First-principles data

## Sr6Cu(CN2)2N3 (P21/c)
r2SCAN+SOC results
remark: The undoped crystal's own electrons and holes change the coefficient by 10 μV/K or more up to 10¹⁸ per cm³ at 900 K, and the second set's often at heavier doping and lower temperature too. Those values hang on the gap, and on giving electrons and holes the same relaxation time. r2SCAN usually makes a gap too narrow. HSE06 gives these bands a gap of 2.31 eV; The holes are so heavy that they may hop rather than move in bands, which the calculation assumes
thermopower of the undoped material at 900 K assuming DOS-proportional scattering: -854 μV/K

## CuAsO3 (R-3)
HSE06+SOC results
thermopower of the undoped material at 600 K assuming DOS-proportional scattering: -555 μV/K
thermopower of the undoped material at 900 K assuming DOS-proportional scattering: -336 μV/K

## CaLaON (P4/mmm)
r2SCAN+SOC results
remark: The undoped crystal's own electrons and holes change the coefficient by 10 μV/K or more up to 10¹⁹ per cm³ at 600 K and up to 10²⁰ at 900 K, and the second set's often at heavier doping and lower temperature too. Those values, of which some even have their sign reversed, hang on the gap, and on giving electrons and holes the same relaxation time. r2SCAN usually makes a gap too narrow. HSE06 gives these bands a gap of 0.90 eV
thermopower of the undoped material at 300 K assuming DOS-proportional scattering: -277 μV/K
thermopower of the undoped material at 600 K assuming DOS-proportional scattering: -205 μV/K
thermopower of the undoped material at 900 K assuming DOS-proportional scattering: -166 μV/K

## stannite Cu2CdSnS4 (I-42m)
r2SCAN+SOC results
remark: The undoped crystal's own electrons and holes change the coefficient by 10 μV/K or more up to 10¹⁸ per cm³ at 300 K, up to 10¹⁹ at 600 K and up to 10²⁰ at 900 K, and the second set's often at heavier doping and lower temperature too. Those values, of which some even have their sign reversed, hang on the gap, and on giving electrons and holes the same relaxation time. r2SCAN usually makes a gap too narrow. HSE06 gives these bands a gap of 1.07 eV
thermopower of the undoped material at 300 K assuming DOS-proportional scattering: -410 μV/K
thermopower of the undoped material at 600 K assuming DOS-proportional scattering: -186 μV/K
thermopower of the undoped material at 900 K assuming DOS-proportional scattering: -121 μV/K

## chalcopyrite CdSnP2 (I-42d)
HSE06+SOC results
thermopower of the undoped material at 900 K assuming DOS-proportional scattering: -684 μV/K

## ordered Hg0.5Zn0.5Se (P-4m2)
HSE06+SOC results
thermopower of the undoped material at 600 K assuming DOS-proportional scattering: -672 μV/K

## TlHoSe2 (R-3m)
r2SCAN+SOC results
thermopower of the undoped material at 900 K assuming DOS-proportional scattering: 737 μV/K

## CaCuSb (P63/mmc)
r2SCAN+SOC results
remark: The undoped crystal's own electrons and holes change the coefficient by 10 μV/K or more up to 10¹⁹ per cm³ at 300 K, up to 10²⁰ at 600 K and up to 10²⁰ at 900 K, and the second set's often at heavier doping and lower temperature too. Those values, of which some even have their sign reversed, hang on the overlap, and on giving electrons and holes the same relaxation time. r2SCAN can close a real gap. HSE06 gives these bands a gap of 0.11 eV
thermopower of the undoped material at 300 K assuming DOS-proportional scattering: 53 μV/K
thermopower of the undoped material at 600 K assuming DOS-proportional scattering: 37 μV/K
thermopower of the undoped material at 900 K assuming DOS-proportional scattering: 40 μV/K

## Ag2GeTe2Se (Cmc21)
HSE06+SOC results
thermopower of the undoped material at 300 K assuming DOS-proportional scattering: -843 μV/K
thermopower of the undoped material at 600 K assuming DOS-proportional scattering: -398 μV/K
thermopower of the undoped material at 900 K assuming DOS-proportional scattering: -266 μV/K

## erniggliite (Tl2SnAs2S6)
r2SCAN+SOC results
remark: The undoped crystal's own electrons and holes change the coefficient by 10 μV/K or more up to 10¹⁸ per cm³ at 900 K, and the second set's often at heavier doping and lower temperature too. Those values hang on the gap, and on giving electrons and holes the same relaxation time. r2SCAN usually makes a gap too narrow. HSE06 gives these bands a gap of 1.64 eV
thermopower of the undoped material at 900 K assuming DOS-proportional scattering: -662 μV/K

## IrAsS4 (C2/m)
r2SCAN+SOC results
remark: The undoped crystal's own electrons and holes change the coefficient by 10 μV/K or more up to 10¹⁹ per cm³ at 600 K and up to 10²⁰ at 900 K, and the second set's often at heavier doping and lower temperature too. Those values, of which some even have their sign reversed, hang on the gap, and on giving electrons and holes the same relaxation time. r2SCAN usually makes a gap too narrow. HSE06 gives these bands a gap of 0.91 eV
thermopower of the undoped material at 300 K assuming DOS-proportional scattering: -611 μV/K
thermopower of the undoped material at 600 K assuming DOS-proportional scattering: -304 μV/K
thermopower of the undoped material at 900 K assuming DOS-proportional scattering: -201 μV/K

## ThAs2 (Pnma)
r2SCAN+SOC results
remark: The undoped crystal's own electrons and holes change the coefficient by 10 μV/K or more up to 10²⁰ per cm³ at 300 K, up to 10²⁰ at 600 K and up to 10²⁰ at 900 K, and the second set's often at heavier doping and lower temperature too. Those values hang on the overlap, and on giving electrons and holes the same relaxation time. r2SCAN can close a real gap. HSE06 gives these bands no gap
thermopower of the undoped material at 300 K assuming DOS-proportional scattering: 11 μV/K
thermopower of the undoped material at 600 K assuming DOS-proportional scattering: 9 μV/K
thermopower of the undoped material at 900 K assuming DOS-proportional scattering: 13 μV/K

## LaP7 (P21/c)
r2SCAN+SOC results
remark: The undoped crystal's own electrons and holes change the coefficient by 10 μV/K or more up to 10¹⁹ per cm³ at 900 K, and the second set's often at heavier doping and lower temperature too. Those values hang on the gap, and on giving electrons and holes the same relaxation time. r2SCAN usually makes a gap too narrow. HSE06 gives these bands a gap of 1.43 eV
thermopower of the undoped material at 600 K assuming DOS-proportional scattering: -744 μV/K
thermopower of the undoped material at 900 K assuming DOS-proportional scattering: -526 μV/K

## ordered Cd0.2Zn0.8Se0.8S0.2 (Imm2)
r2SCAN+SOC results
thermopower of the undoped material at 900 K assuming DOS-proportional scattering: -923 μV/K

## LaSe2 (P21/c)
r2SCAN+SOC results
remark: The undoped crystal's own electrons and holes change the coefficient by 10 μV/K or more up to 10¹⁸ per cm³ at 600 K and up to 10¹⁹ at 900 K, and the second set's often at heavier doping and lower temperature too. Those values hang on the gap, and on giving electrons and holes the same relaxation time. r2SCAN usually makes a gap too narrow. HSE06 gives these bands a gap of 0.66 eV
thermopower of the undoped material at 300 K assuming DOS-proportional scattering: -533 μV/K
thermopower of the undoped material at 600 K assuming DOS-proportional scattering: -240 μV/K
thermopower of the undoped material at 900 K assuming DOS-proportional scattering: -142 μV/K

## ErH3 (P-3c1)
r2SCAN+SOC results
remark: The undoped crystal's own electrons and holes change the coefficient by 10 μV/K or more up to 10¹⁹ per cm³ at 300 K, up to 10²⁰ at 600 K and up to 10²⁰ at 900 K, and the second set's often at heavier doping and lower temperature too. Those values hang on the gap, and on giving electrons and holes the same relaxation time. r2SCAN can close a real gap. In the DFT code and without spin-orbit coupling, HSE06 gives these bands a gap of 0.15 eV
thermopower of the undoped material at 300 K assuming DOS-proportional scattering: 29 μV/K
thermopower of the undoped material at 600 K assuming DOS-proportional scattering: 31 μV/K
thermopower of the undoped material at 900 K assuming DOS-proportional scattering: 30 μV/K

## In2Ga3As3S3 (Pmm2)
r2SCAN+SOC results
thermopower of the undoped material at 900 K assuming DOS-proportional scattering: -682 μV/K

## ordered GaSb0.75As0.25 (I-42m)
HSE06+SOC results
thermopower of the undoped material at 600 K assuming DOS-proportional scattering: -542 μV/K
thermopower of the undoped material at 900 K assuming DOS-proportional scattering: -355 μV/K

## ZrRh3B (Pm-3m)
HSE06+SOC results
thermopower of the undoped material at 300 K assuming DOS-proportional scattering: -2 μV/K
thermopower of the undoped material at 600 K assuming DOS-proportional scattering: 1 μV/K
thermopower of the undoped material at 900 K assuming DOS-proportional scattering: -5 μV/K

## rock-salt CaTe
r2SCAN+SOC results
thermopower of the undoped material at 900 K assuming DOS-proportional scattering: -3 μV/K

## MgB9N (R-3m)
r2SCAN+SOC results
thermopower of the undoped material at 900 K assuming DOS-proportional scattering: -745 μV/K

## AgHg2GaS4 (I-42m)
r2SCAN+SOC results
remark: The undoped crystal's own electrons and holes change the coefficient by 10 μV/K or more up to 10¹⁸ per cm³ at 600 K and up to 10¹⁹ at 900 K, and the second set's often at heavier doping and lower temperature too. Those values, of which some even have their sign reversed, hang on the gap, and on giving electrons and holes the same relaxation time. r2SCAN usually makes a gap too narrow. HSE06 gives these bands a gap of 1.20 eV
thermopower of the undoped material at 300 K assuming DOS-proportional scattering: -806 μV/K
thermopower of the undoped material at 600 K assuming DOS-proportional scattering: -366 μV/K
thermopower of the undoped material at 900 K assuming DOS-proportional scattering: -223 μV/K

## Ba2SrCaSb2O (Immm)
r2SCAN+SOC results
remark: The undoped crystal's own electrons and holes change the coefficient by 10 μV/K or more up to 10¹⁹ per cm³ at 900 K, and the second set's often at heavier doping and lower temperature too. Those values hang on the gap, and on giving electrons and holes the same relaxation time. r2SCAN usually makes a gap too narrow. HSE06 gives these bands a gap of 0.76 eV
thermopower of the undoped material at 300 K assuming DOS-proportional scattering: -349 μV/K
thermopower of the undoped material at 600 K assuming DOS-proportional scattering: -220 μV/K
thermopower of the undoped material at 900 K assuming DOS-proportional scattering: -164 μV/K

## BiAsSe3 (R3m)
HSE06+SOC results
thermopower of the undoped material at 300 K assuming DOS-proportional scattering: -646 μV/K
thermopower of the undoped material at 600 K assuming DOS-proportional scattering: -387 μV/K
thermopower of the undoped material at 900 K assuming DOS-proportional scattering: -263 μV/K